First-principles data

| crystal | symmetry | system | functional | remark | result |
|---|---|---|---|---|---|
| ordered In₀.₅Ga₀.₅Se | - | 2D form, ε_xx = +3.2%, other strain components zero, x ∥ shortest lattice vector | PBE | - | E_strain 5.385 meV/atom; in-plane uniaxial stress (+ tensile, − compressive) 1.673 N/m |
| Sr₂ZrTiO₆ | Pmm2, orthorhombic | - | PBE | doubtful: it includes the strain energy of another functional's geometry | formation energy from the elements -3.2 eV atom⁻¹ |
| ordered Ge₁.₅Si₁.₅N₄ | Pm, monoclinic | - | SCAN | - | calculated energy gap 3.8 eV |
| CoIrAl₂ | P4/mmm, tetragonal | - | PBEsol | - | orientationally averaged ρλ figure of merit 19.74 10⁻¹⁶ Ω m²; in-plane ρλ product 17.45 10⁻¹⁶ Ω m²; ρλ along the c-axis 26.77 10⁻¹⁶ Ω m² |